{"formula": "perfect crystal of WC-type TaN", "case": "pulled normal to (0001) at 0 K with the lateral lattice held and no shear, in its smallest cell, which allows no slip", "xc": "DFT-PBEsol", "remark": "not checked against measurements", "theoretical tensile strength (peak normal stress) [GPa]": 112.9}
{"formula": "wurtzite aluminum nitride", "case": "N-site C next to an Al monovacancy, net spin 0 μB at charge 0 and 1 μB at charge -1, in a metastable form at charge -1", "xc": "DFT-HSE06", "remark": "it has rearranged away from the named sites; one charge is never the lowest (negative U); the same atoms are lower as another defect", "trap level Et − Ev (0/-1) [eV]": 4.07, "trap depth Ec − Et (0/-1) [eV]": 1.52}
{"formula": "β-phase Si3N4 (10-10) surface with areal densities of 4.5 NH2/nm² and 4.5 NH/nm²", "case": "band of the Hf-N stretch of N bonded to two C and Hf (mixed with the rock of CH3 bonded to N; 2 modes per cell) at the reacting site after the step N-H* + Hf(NMe2)4 → N-Hf(NMe2)3* + HNMe2, 1.3 nm² cell", "xc": "r2SCAN+rVV10", "remark": "such values missed their lab check in r2SCAN+rVV10; the product may have lower forms; less sure, as it couples to atoms that were held", "lowest harmonic normal-mode frequency within the band [cm⁻¹]": 522, "harmonic wave number of the uppermost mode in the band [cm⁻¹]": 530, "band position in the harmonic approximation with the electric vector perpendicular to the surface [cm⁻¹]": 530, "harmonic frequency for in-plane polarization [cm⁻¹]": 524}
{"formula": "a-In–Ga–Zn–O with cation ratio In:Ga:Zn = 2:1:1", "case": "In atom (with a share of the trapped electrons; neighbours O at 2.11, 2.13, 2.26, 2.42 and 2.47 Å; nearest metal In at 2.79 Å; 2.28 Å from the defect) at an O vacancy holding one H (charge -1; as H on metal; the missing O was bonded to 3 In and 1 Zn; nearest metals In at 1.8 Å, In at 2.1 Å, Zn at 2.2 Å, In at 2.3 Å and Ga at 3.2 Å)", "xc": "DFT-r2SCAN", "remark": "a learned potential made the glass; it may ionize in a larger cell; metals trap two of the electrons, and in HSE06 such forms are almost never as stable as charge +1", "increase in s-electron count within the atomic sphere relative to the same atom without the defect": 0.13}